Calculated properties

hcp Zn in P63/mmc, Ga substituting for Zn, 1 in 36
functional: PBEsol
electronic density of states near the Fermi level (within about 0.4 eV): 0.194 states/eV per atom

tetragonal Ba2TaSnO6 in P4/mmm, neutral point defect Vac_{Ba} (site 2 of 3), 40-atom cell
functional: PBEsol
electronic density of states near the Fermi level (within about 0.4 eV): 0.112 states/eV per atom

hexagonal MoRuN2 in P6_3/mmc, point defect Sn_{Mo}, 25% Sn
functional: AM05
electronic density of states near the Fermi level (within about 0.4 eV): 0.688 states/eV per atom

orthorhombic Th2Al5Pt in Amm2
functional: r²SCAN
electronic density of states near the Fermi level (within about 0.4 eV): 0.443 states/eV per atom
max. Γ phonon freq. (computed cell): 352.5 cm⁻¹

orthorhombic TiVGe2Si2 in F222, neutral point defect Ge_{Ti}, 36-atom cell
functional: PBEsol
electronic density of states near the Fermi level (within about 0.4 eV): 0.426 states/eV per atom

rhombohedral TaWMoN3 in R3
functional: PBE
electronic density of states near the Fermi level (within about 0.4 eV): 0.498 states/eV per atom

trigonal Si2CGe in P3m1, point defect B_{C} (site 2 of 2), 12.5% B
functional: r²SCAN
remark: doubtful
electronic density of states near the Fermi level (within about 0.4 eV): 0.095 states/eV per atom

orthorhombic ZrGa2 in Cmmm, point defect Zn_{Ga} (site 2 of 3), 12.5% Zn
functional: PBE
electronic density of states near the Fermi level (within about 0.4 eV): 0.413 states/eV per atom

NbMoS4 in P-6m2
functional: PBE
electronic density of states near the Fermi level (within about 0.4 eV): 0.359 states/eV per atom

trigonal ScVS2Se2 in P3m1, point defect Br_{S} (next to 3 V), 1 in 8
functional: rev-vdW-DF2
electronic density of states near the Fermi level (within about 0.4 eV): 0.505 states/eV per atom
DOS spin polarization near EF: -14.58 %
net spin magnetization integrated over the cell: 2.708 μ_B
largest on-site spin moment: 0.670 μ_B

tetragonal Cu2MnGaTe4 in I-4
functional: PBEsol
electronic density of states near the Fermi level (within about 0.4 eV): 0.304 states/eV per atom
DOS spin polarization near EF: 70.00 %
largest on-site spin moment: 3.773 μ_B

orthorhombic TiIrO4 in Cmmm
functional: LDA
electronic density of states near the Fermi level (within about 0.4 eV): 0.362 states/eV per atom